[GGA-PBEsol] Au, (110) biaxial strain, ε_∥ = +3%, ε_⊥ = 0 (remark: doubtful): E(ε) − E(0) = 31.16 meV atom⁻¹
[GFN1-xTB (tight binding)] Cu, (001) in-plane biaxial strain of -1.6%: E(ε) − E(0) = 1.637 meV atom⁻¹, mean in-plane stress (negative in compression) = -1.192 GPa
[GGA-PBEsol] BeZnS2 (P3m1), (0001) biaxial strain, ε_∥ = +3%, ε_⊥ = 0: E(ε) − E(0) = 16.56 meV atom⁻¹, mean in-plane stress (negative in compression) = 5.335 GPa
[PBE+D4] CaCd2P2 (P-3m1), (0001) biaxial strain, ε_∥ = +2.4%, ε_⊥ = 0: E(ε) − E(0) = 12.25 meV atom⁻¹, mean in-plane stress (negative in compression) = 3.471 GPa
[PET-MAD-S 1.6 (machine-learned potential)] SnSi5 (I-4m2), -1.5% biaxial strain in the (001) plane: E(ε) − E(0) = 4.112 meV atom⁻¹, mean in-plane stress (negative in compression) = -2.001 GPa
[GGA-PBEsol] Al, (001) in-plane biaxial strain of +1.5% (remark: doubtful: the k-mesh, or the interpolation on it, may be too coarse): E(ε) − E(0) = 4.697 meV atom⁻¹, mean in-plane stress (negative in compression) = 2.379 GPa
[GGA-PBEsol] rock-salt CdO, (111) in-plane biaxial strain of -1.5%: E(ε) − E(0) = 3.659 meV atom⁻¹, mean in-plane stress (negative in compression) = -3.069 GPa
[GFN1-xTB (tight binding)] InP, +2.4% uniaxial deformation along [111], cell otherwise fixed: E(ε) − E(0) = 5.221 meV atom⁻¹, tension-positive uniaxial stress = 2.611 GPa